Computed values

1. YSeF (P4/nmm), neutral Y vacancy, 24-atom cell: HSE06 calculated E_LUMO − E_HOMO 0.000 eV
2. Sn₅Ge₃Si₄ (P3m1): HSE03 calculated E_LUMO − E_HOMO 0.131 eV
3. ordered AgTe₀.₅S₀.₅ (P1), point defect Pt(Ag) (site 3 of 4), 1 out of 16: AM05 calculated E_LUMO − E_HOMO 0.000 eV
4. Ga₇AlN₅P₃ (Pm), point defect As(N) (site 1 of 5), 1 out of 10: r2SCANh+SOC (remark: doubtful) calculated E_LUMO − E_HOMO 0.191 eV
5. wolframite-type MgWO4 (P2/c), Cu substituting for Mg, 12.5% Cu: PBEsol+U calculated E_LUMO − E_HOMO 1.445 eV
6. ordered Ta₀.₂₅Nb₀.₇₅N (Amm2), neutral point defect Ta(Nb) (site 2 of 3), 24 atoms per supercell: PBEsol calculated E_LUMO − E_HOMO 0.000 eV
7. KGeCl₃ (potassium germanium chloride) (P2₁/m), point defect Ga(Ge), 1 out of 6: LDA calculated E_LUMO − E_HOMO 0.583 eV
8. Hg₂SnSiAs₄ (I4̄), point defect Tl(Hg) (site 2 of 2), 1 out of 8: HSE06 calculated E_LUMO − E_HOMO 0.000 eV
9. Si2GeSn (P-3m1), Bi substituting for Ge, 1 in 8: HSE06 calculated E_LUMO − E_HOMO 0.000 eV
10. ordered Hf₀.₂Ti₀.₈S₂ (P3̄m1), neutral point defect V(Ti) (site 1 of 2), 45 atoms per supercell: SOGGA calculated E_LUMO − E_HOMO 0.036 eV
11. TaNb5AsP5 (P1), neutral As-on-Ta antisite, 48-atom cell: r2SCAN calculated E_LUMO − E_HOMO 0.000 eV
12. NaFeSO4F (P-1), H substituting for O (site 4 of 4), 1 in 16: HSE06 calculated E_LUMO − E_HOMO 2.141 eV, total magnetization of the cell 1 μ_B, largest local magnetic moment (spin contribution) 3.543 μ_B